DFT results

[rev-vdW-DF2] Ag_Cu in CuAl₂(001) (θ phase, Al-terminated, site depth 3.5 Å): height of the silver atom over the uppermost atoms of the pristine surface = -3.36 Å, Ag displacement from the ideal lattice site = 0.11 Å, r(Ag–nearest Cu) = 2.54 Å, r(Ag–nearest Al) = 2.63 Å, q_Bader(Ag) = -1.99 e, largest atomic displacement in the host lattice = 0.23 Å